{"compound": "monoclinic Ag1 Al1 O6 Si2", "space_group": "C2/c", "method": "r²SCAN", "effective mass of holes along c* [mₑ]": 2.0, "hole effective mass along the b axis [mₑ]": 4.4, "mh* (∥ a) [mₑ]": 5.1}
{"compound": "Ce3NbO4S3", "space_group": "Pbam", "method": "r²SCAN", "mh* (∥ a) [mₑ]": 17}
{"compound": "monoclinic La1 Nb1 O6 Sr2", "space_group": "C2/m", "method": "r²SCAN", "hole effective mass at 4° from the a* axis [mₑ]": 2.2, "hole effective mass mh* at 4° from [001] [mₑ]": 3.8, "hole effective mass along the b axis [mₑ]": 6.2}
{"compound": "monoclinic CH4N8O4", "space_group": "Pc", "method": "r²SCAN+rVV10", "valence-band hole effective mass at an angle of 8° to a [mₑ]": 7.0, "valence-band hole effective mass at an angle of 8° to the reciprocal axis c* [mₑ]": 21}
{"compound": "monoclinic H2 Mg3 Na1 O12 P3", "space_group": "C2/c", "method": "r²SCAN", "hole eff. mass (13° from [101]) [mₑ]": 14, "hole eff. mass (21° from [10−1]) [mₑ]": 28, "hole effective mass along the b axis [mₑ]": 49}
{"compound": "tetragonal Cd1 Cu1 F6 Rh1", "space_group": "P4_2nm", "method": "r²SCAN", "hole effective mass in the ab plane [mₑ]": 23, "hole effective mass along [001] [mₑ]": 37}
{"compound": "triclinic C16H13BrO2S", "space_group": "P-1", "method": "r²SCAN+rVV10", "hole eff. mass (14° from [01−1]) [mₑ]": 1.7, "hole effective mass at 13° from the a* axis [mₑ]": 4.2, "hole eff. mass (19° from [011]) [mₑ]": 14}
{"compound": "rhombohedral As2 Ca1 In2", "space_group": "R-3m", "method": "r²SCAN+rVV10", "hole effective mass in the ab plane [mₑ]": 0.72, "hole effective mass along [001] [mₑ]": 0.048}
{"compound": "monoclinic Rb2 S3 Tl2", "space_group": "C2/m", "method": "r²SCAN+rVV10", "hole eff. mass (30° from [101]) [mₑ]": 0.55, "hole effective mass along the b axis [mₑ]": 1.5, "hole eff. mass (11° from [10−1]) [mₑ]": 25}
{"compound": "Cs4ZnP2", "space_group": "R-3m", "method": "r²SCAN+rVV10", "hole effective mass in the ab plane [mₑ]": 1.6, "hole effective mass along [001] [mₑ]": 1.4}
{"compound": "rhombohedral Cs2 Mo1 O12 U3", "space_group": "R-3m", "method": "r²SCAN+U", "hole effective mass in the ab plane [mₑ]": 1.7, "hole effective mass along [001] [mₑ]": 1.1}
{"compound": "tetragonal Ag2 Cu1 P1 S4", "space_group": "I-4", "method": "r²SCAN", "hole effective mass in the ab plane [mₑ]": 1.0, "hole effective mass along [001] [mₑ]": 1.6}
{"compound": "orthorhombic F6 Fr1 Ni1 V1", "space_group": "Imma", "method": "r²SCAN+U", "hole effective mass along [001] [mₑ]": 32, "hole effective mass along the b axis [mₑ]": 46}
{"compound": "orthorhombic cesium lead chloride", "space_group": "Pnma", "method": "r²SCAN+rVV10", "hole effective mass along the b axis [mₑ]": 0.29, "mh* (∥ a) [mₑ]": 0.33, "hole effective mass along [001] [mₑ]": 0.33}
{"compound": "orthorhombic InBO3 (indium borate)", "space_group": "Pnma", "method": "r²SCAN", "hole effective mass along the b axis [mₑ]": 3.0, "hole effective mass along [001] [mₑ]": 5.2, "mh* (∥ a) [mₑ]": 21}
{"compound": "orthorhombic Co1 F6 Fr2 Rb1", "space_group": "Immm", "method": "r²SCAN+U", "mh* (∥ a) [mₑ]": 4.1, "hole effective mass along [001] [mₑ]": 41}